When orthorhombic FeB (Cmcm) (at 600 K) is calculated with r²SCAN (remark: metallic, and in good metals electrons carry most of the heat; the lattice part leaves out scattering by electrons, so may be too high), the κL,a is 24 W/m·K, the lattice contribution to the b-axis thermal conductivity is 26 W/m·K and the κ_lat (c axis) is 27 W/m·K. We ran r²SCAN on tetragonal Zn2SiO4 (I-42m) (at 600 K) and found that its κL,a is 7.8 W/m·K, its lattice contribution to the b-axis thermal conductivity is 7.8 W/m·K and its κ_lat (c axis) is 11 W/m·K. When trigonal Ba3Hf2TiO9 (P-3m1) (at 300 K) is calculated with r²SCAN, the κL,a is 5.9 W/m·K, the lattice contribution to the b-axis thermal conductivity is 5.9 W/m·K and the κ_lat (c axis) is 6.2 W/m·K. We ran r²SCAN on BaCu2F7 (C2/c) (at 300 K) (remark: metallic, and in good metals electrons carry most of the heat; the lattice part leaves out scattering by electrons, so may be too high) and found that its lattice thermal conductivity κL is 1.9 W/m·K, its lattice thermal conductivity without isotope scattering is 1.9 W/m·K, its lattice contribution to the thermal conductivity with 100 nm grains is 1.6 W/m·K, its phonon thermal diffusivity is 0.68 mm²/s, its isochoric volumetric heat capacity is 2.83 MJ/(m³ K) and its heat-capacity-weighted relative anharmonic linewidth (% of phonon frequency) is 4.7. When orthorhombic Ca3MgSn2 (Ibam) (at 300 K) is calculated with r²SCAN, the lattice thermal conductivity κL is 2.1 W/m·K, the lattice thermal conductivity without isotope scattering is 2.1 W/m·K, the lattice contribution to the thermal conductivity with 100 nm grains is 1.5 W/m·K, the phonon thermal diffusivity is 1.6 mm²/s, the isochoric volumetric heat capacity is 1.30 MJ/(m³ K) and the heat-capacity-weighted relative anharmonic linewidth (% of phonon frequency) is 2.1. We ran r2SCAN+rVV10 on rhombohedral CdInPSe (R3m) (at 600 K) and found that its lattice thermal conductivity κL is 4.0 W/m·K, its lattice thermal conductivity without isotope scattering is 4.0 W/m·K, its lattice contribution to the thermal conductivity with 100 nm grains is 2.4 W/m·K, its phonon thermal diffusivity is 2.6 mm²/s, its isochoric volumetric heat capacity is 1.52 MJ/(m³ K) and its heat-capacity-weighted relative anharmonic linewidth (% of phonon frequency) is 3.7. We ran r²SCAN on Cu2CdSiSe4 (Pmn21) (at 300 K) and found that its κL,a is 3.1 W/m·K, its lattice contribution to the b-axis thermal conductivity is 2.2 W/m·K and its κ_lat (c axis) is 3.2 W/m·K. When monoclinic MgZnS2 (Cm) (at 300 K) is calculated with r²SCAN, the lattice thermal conductivity κL is 14 W/m·K, the lattice thermal conductivity without isotope scattering is 14 W/m·K, the lattice contribution to the thermal conductivity with 100 nm grains is 6.4 W/m·K, the phonon thermal diffusivity is 7.8 mm²/s, the isochoric volumetric heat capacity is 1.75 MJ/(m³ K) and the heat-capacity-weighted relative anharmonic linewidth (% of phonon frequency) is 1.1. When orthorhombic La3SbO4Cl4 (Pmm2) (at 300 K) is calculated with r²SCAN, the κL,a is 3.2 W/m·K, the lattice contribution to the b-axis thermal conductivity is 2.2 W/m·K and the κ_lat (c axis) is 0.85 W/m·K. When triclinic CuWO4 (at 300 K) is calculated with r²SCAN, the lattice thermal conductivity κL is 7.1 W/m·K, the lattice thermal conductivity without isotope scattering is 7.2 W/m·K, the lattice contribution to the thermal conductivity with 100 nm grains is 4.8 W/m·K, the phonon thermal diffusivity is 2.6 mm²/s, the isochoric volumetric heat capacity is 2.76 MJ/(m³ K) and the heat-capacity-weighted relative anharmonic linewidth (% of phonon frequency) is 1.6. We ran r2SCAN+rVV10 on MnPt3Se8 (R-3m) (at 600 K) and found that its κL,a is 16 W/m·K, its lattice contribution to the b-axis thermal conductivity is 16 W/m·K and its κ_lat (c axis) is 1.1 W/m·K. We ran r2SCAN+rVV10 on 1T-HfS2 (at 600 K) and found that its lattice thermal conductivity κL is 6.2 W/m·K, its lattice thermal conductivity without isotope scattering is 6.3 W/m·K, its lattice contribution to the thermal conductivity with 100 nm grains is 3.9 W/m·K, its phonon thermal diffusivity is 3.5 mm²/s, its isochoric volumetric heat capacity is 1.80 MJ/(m³ K) and its heat-capacity-weighted relative anharmonic linewidth (% of phonon frequency) is 6.0. When CaVP2O7 (P-1) (at 300 K) is calculated with r2SCAN+U, the lattice thermal conductivity κL is 3.0 W/m·K, the lattice thermal conductivity without isotope scattering is 3.0 W/m·K, the lattice contribution to the thermal conductivity with 100 nm grains is 2.5 W/m·K, the phonon thermal diffusivity is 1.3 mm²/s, the isochoric volumetric heat capacity is 2.34 MJ/(m³ K) and the heat-capacity-weighted relative anharmonic linewidth (% of phonon frequency) is 2.4. We ran r²SCAN on Mg2SeS (P-4m2) (at 300 K) and found that its lattice thermal conductivity κL is 20 W/m·K, its lattice thermal conductivity without isotope scattering is 22 W/m·K, its lattice contribution to the thermal conductivity with 100 nm grains is 10 W/m·K, its phonon thermal diffusivity is 13 mm²/s, its isochoric volumetric heat capacity is 1.52 MJ/(m³ K) and its heat-capacity-weighted relative anharmonic linewidth (% of phonon frequency) is 0.71. We ran r2SCAN+rVV10 on Mn2PtSe6 (C2/m) (at 300 K) and found that its κL,a is 9.7 W/m·K, its lattice contribution to the b-axis thermal conductivity is 30 W/m·K and its κ_lat (c axis) is 7.2 W/m·K. In experiments on CuInS2 (chalcopyrite, I-42d), the thermal conductivity is 0.037 W/(cm K). We ran r²SCAN on CuAu-ordered CuInS2 (P-4m2) (at 300 K) and found that its κL,a is 9.7 W/m·K, its lattice contribution to the b-axis thermal conductivity is 9.7 W/m·K and its κ_lat (c axis) is 8.4 W/m·K. In experiments on ZnFe2O4 (Fd-3m), the thermal conductivity is 0.0406 W/(cm K) (ceramic, 293 K, sintered at 1300 C). When normal spinel ZnFe2O4 (at 300 K) is calculated with r2SCAN+U, the lattice thermal conductivity κL is 20 W/m·K, the lattice thermal conductivity without isotope scattering is 20 W/m·K, the lattice contribution to the thermal conductivity with 100 nm grains is 8.3 W/m·K, the phonon thermal diffusivity is 6.6 mm²/s, the isochoric volumetric heat capacity is 2.99 MJ/(m³ K) and the heat-capacity-weighted relative anharmonic linewidth (% of phonon frequency) is 1.9. We ran r2SCAN+U on tetragonal spinel CuCr2O4 (at 300 K) and found that its lattice thermal conductivity κL is 6.5 W/m·K, its lattice thermal conductivity without isotope scattering is 6.5 W/m·K, its lattice contribution to the thermal conductivity with 100 nm grains is 4.4 W/m·K, its phonon thermal diffusivity is 2.2 mm²/s, its isochoric volumetric heat capacity is 3.01 MJ/(m³ K) and its heat-capacity-weighted relative anharmonic linewidth (% of phonon frequency) is 2.5. We ran r²SCAN on tetragonal HfZrGe2O8 (I-4m2) (at 300 K) and found that its lattice thermal conductivity κL is 11 W/m·K, its lattice thermal conductivity without isotope scattering is 12 W/m·K, its lattice contribution to the thermal conductivity with 100 nm grains is 7.3 W/m·K, its phonon thermal diffusivity is 4.4 mm²/s, its isochoric volumetric heat capacity is 2.58 MJ/(m³ K) and its heat-capacity-weighted relative anharmonic linewidth (% of phonon frequency) is 1.4. When trigonal BiMgIO6 (P312) (at 300 K) is calculated with r²SCAN, the κL,a is 5.1 W/m·K, the lattice contribution to the b-axis thermal conductivity is 5.1 W/m·K and the κ_lat (c axis) is 4.6 W/m·K. We ran r²SCAN on monoclinic LiP (P21/c) (at 300 K) and found that its lattice thermal conductivity κL is 2.1 W/m·K, its lattice thermal conductivity without isotope scattering is 2.1 W/m·K, its lattice contribution to the thermal conductivity with 100 nm grains is 1.8 W/m·K, its phonon thermal diffusivity is 0.93 mm²/s, its isochoric volumetric heat capacity is 2.29 MJ/(m³ K) and its heat-capacity-weighted relative anharmonic linewidth (% of phonon frequency) is 4.7. When tetragonal Al4C2SeS (I-4) (at 300 K) is calculated with r²SCAN, the κL,a is 33 W/m·K, the lattice contribution to the b-axis thermal conductivity is 33 W/m·K and the κ_lat (c axis) is 35 W/m·K. We ran r²SCAN on tetragonal MgBeSi2P4 (I-4) (at 300 K) and found that its κL,a is 36 W/m·K, its lattice contribution to the b-axis thermal conductivity is 36 W/m·K and its κ_lat (c axis) is 37 W/m·K. When orthorhombic Sc2S3 (Fddd) (at 600 K) is calculated with r²SCAN, the lattice thermal conductivity κL is 2.6 W/m·K, the lattice thermal conductivity without isotope scattering is 2.6 W/m·K, the lattice contribution to the thermal conductivity with 100 nm grains is 2.0 W/m·K, the phonon thermal diffusivity is 1.4 mm²/s, the isochoric volumetric heat capacity is 1.89 MJ/(m³ K) and the heat-capacity-weighted relative anharmonic linewidth (% of phonon frequency) is 2.9. We ran r²SCAN on monoclinic TlCr3S5 (C2/m) (at 300 K) and found that its lattice thermal conductivity κL is 3.0 W/m·K, its lattice thermal conductivity without isotope scattering is 3.0 W/m·K, its lattice contribution to the thermal conductivity with 100 nm grains is 2.7 W/m·K, its phonon thermal diffusivity is 1.5 mm²/s, its isochoric volumetric heat capacity is 1.93 MJ/(m³ K) and its heat-capacity-weighted relative anharmonic linewidth (% of phonon frequency) is 2.6. When AlVO4 (C2/m) (at 600 K) is calculated with r²SCAN, the lattice thermal conductivity κL is 7.2 W/m·K, the lattice thermal conductivity without isotope scattering is 7.2 W/m·K, the lattice contribution to the thermal conductivity with 100 nm grains is 5.4 W/m·K, the phonon thermal diffusivity is 2.1 mm²/s, the isochoric volumetric heat capacity is 3.47 MJ/(m³ K) and the heat-capacity-weighted relative anharmonic linewidth (% of phonon frequency) is 3.5. We ran r²SCAN on hexagonal Y3AgGeS7 (P63) (at 300 K) and found that its κL,a is 1.1 W/m·K, its lattice contribution to the b-axis thermal conductivity is 1.1 W/m·K and its κ_lat (c axis) is 1.9 W/m·K. We ran r²SCAN on monoclinic Hf2TiNi2Pd2As4 (Pm) (at 300 K) (remark: metallic, and in good metals electrons carry most of the heat; the lattice part leaves out scattering by electrons, so may be too high) and found that its lattice thermal conductivity κL is 4.4 W/m·K, its lattice thermal conductivity without isotope scattering is 4.4 W/m·K, its lattice contribution to the thermal conductivity with 100 nm grains is 2.6 W/m·K, its phonon thermal diffusivity is 1.8 mm²/s, its isochoric volumetric heat capacity is 2.38 MJ/(m³ K) and its heat-capacity-weighted relative anharmonic linewidth (% of phonon frequency) is 1.3. We ran r²SCAN on trigonal AgZnScF6 (P-31c) (at 300 K) and found that its κL,a is 1.7 W/m·K, its lattice contribution to the b-axis thermal conductivity is 1.7 W/m·K and its κ_lat (c axis) is 0.96 W/m·K. We ran r²SCAN on tetragonal BeO (P42/mnm) (at 600 K) and found that its κL,a is 58 W/m·K, its lattice contribution to the b-axis thermal conductivity is 58 W/m·K and its κ_lat (c axis) is 100 W/m·K. When triclinic FeAl2Se3S (P1) (at 300 K) is calculated with r²SCAN, the κL,a is 6.4 W/m·K, the lattice contribution to the b-axis thermal conductivity is 6.7 W/m·K and the κ_lat (c axis) is 7.6 W/m·K. We ran r2SCAN+U on orthorhombic Sr3Ni2O5 (Immm) (at 300 K) and found that its κL,a is 5.6 W/m·K, its lattice contribution to the b-axis thermal conductivity is 9.6 W/m·K and its κ_lat (c axis) is 6.0 W/m·K.